MS-B86bl run on Ni2MnAs in P4/mmm, No. 123, -0.8% biaxial strain in the (001) plane finished: D(E) averaged from about 0.4 eV below to about 0.4 eV above E_F = 0.517 states/eV per atom, degree of spin polarisation around E_F = -6.14 %, highest spin magnetic moment among all atomic sites = 3.260 μB
hybrid DFT (HSE06) run on Nb2FeCa3O9 in P-3m1, No. 164 finished: highest spin magnetic moment among all atomic sites = 3.642 μB
DFT (PBEsol) run on Al6In2Mn in P-62c, No. 190 finished: net magnetization = 0.3 μ_B/atom
LDA+SOC run on Sr2ZrPt3Sb4 in P-4m2, -1.2% biaxial strain in the (001) plane finished: D(E) averaged from about 0.2 eV below to about 0.2 eV above E_F = 0.454 states/eV per atom, E_strain = 2.108 meV per atom, average in-plane normal stress (+ tensile, − compressive) = -1.170 GPa
PBE0 run on K4Na2SbBi in P-6m2, No. 187, -2.4% uniaxial strain along [1-100] finished: calculated bandgap energy = 1.2 eV
hybrid DFT (HSE06) run on rock salt zirconium monosulfide in Fm-3m, No. 225 (remark: doubtful) finished: D(E) averaged from about 0.2 eV below to about 0.2 eV above E_F = 0.560 states/eV per atom
DFT (r2SCAN) run on Ga2Ni4FeMn in P4/mmm, No. 123 finished: calculated bandgap energy = 0.0 eV
HSE12 run on W2SO5 in P4mm, No. 99 finished: calculated bandgap energy = 2.0 eV
hybrid DFT (HSE06) run on A15 IrNb3 finished: D(E) averaged from about 0.2 eV below to about 0.2 eV above E_F = 0.275 states/eV per atom
DFT (PBEsol) run on BaLaTi2N5 in P4/mmm finished: minimum optical phonon frequency ω_min at the Γ point (imaginary modes negative) = 110.4 cm^-1
MACE-MPA-0 (machine-learned potential) run on Ag3Co5 in Pmm2, No. 25 finished: volume = 14 Å³ per atom
HISS run on Ag2Pt9Cr in P4/mmm, No. 123 finished: net magnetization = 0.3 μ_B/atom